{"formula": "H-terminated Si(111) with one H per top-layer Si atom", "case": "etch step (*Si)3SiH + Cl2(g) → (*Si)3SiCl + HCl(g) (Cl2 replacing H), cell area 1.15 nm²", "xc": "r2SCAN+rVV10", "Si-Cl distance at the transition state (a bond that the reaction forms) [Å]": 4.51, "H-Cl distance at the transition state (a bond that the reaction forms) [Å]": 1.45, "Cl-Cl distance at the transition state (a bond that the reaction breaks) [Å]": 2.47, "Si-H distance at the transition state (a bond that the reaction breaks) [Å]": 1.91, "lower bound on the transition state's imaginary frequency [cm-1]": 207}
{"formula": "Si₀.₅Ge₀.₅(100)-2×1 capped with one Cl per dimer atom", "case": "etch step (*Ge)(*GeCl)(*Si)SiCl + Cl(g) → (*GeCl)(*Si)SiCl2 + *Ge• (Cl• breaking the Si-Ge back bond, from the Si side), cell area 1.22 nm²", "xc": "r2SCAN+rVV10", "remark": "one random arrangement of the alloy", "Si-Cl distance at the transition state (a bond that the reaction forms) [Å]": 2.66, "Si-Ge distance at the transition state (a bond that the reaction breaks) [Å]": 2.51, "lower bound on the transition state's imaginary frequency [cm-1]": 106}
{"formula": "α-quartz SiO2(0001) with 9.7 geminal silanols per nm²", "case": "etch step (*O)2SiF2 + Cl2(g) → (*O)SiClF2 + *OCl (Cl2 breaking the Si-O back bond), 1.44 nm² cell", "xc": "r2SCAN+rVV10", "Si-Cl distance at the transition state (a bond that the reaction forms) [Å]": 2.78, "O-Cl distance at the transition state (a bond that the reaction forms) [Å]": 1.82, "Cl-Cl distance at the transition state (a bond that the reaction breaks) [Å]": 2.35, "Si-O distance at the transition state (a bond that the reaction breaks) [Å]": 2.93}